DFT results

Within MACE-MPA-0 (machine-learned potential), CoPt (Pnma) is found to have a formation energy of -0.06 eV/atom. Measurements on CoPt (P4/mmm) find a formation enthalpy of -26.8 kJ/mol (ordered).
WU₂ (#139) was studied in DFT (PBEsol), where its formation energy equals 0.23 eV/atom.
Within AM05, Ti4Ga2Sn5Ge (Cm) (remark: doubtful: it includes the strain energy of another functional's geometry) is found to have a formation energy of -0.33 eV/atom.
Within r2SCAN-L, Zn₂Pb₂SeTe₃ (#156) (remark: doubtful: it includes the strain energy of another functional's geometry) is found to have a formation energy of -0.34 eV/atom.
InCdAg₆ (#123) was studied in DFT (r2SCAN), where its formation energy equals -0.05 eV/atom.
Within DFT (PBEsol), NiLa₃N₃ (#123) is found to have a formation energy of -1.23 eV/atom.
Al₆AgNiPt₂ (#156) was studied in optPBE-vdW, where its formation energy equals -0.65 eV/atom.
Hg₃MgS₃Te (#156) was studied in vdW-DF3-opt1 (remark: doubtful: it includes the strain energy of another functional's geometry), where its formation energy equals -0.45 eV/atom.